Rb3GdF6 [C2] was studied in r2SCAN, where its computed min. direct gap equals 6.07 eV.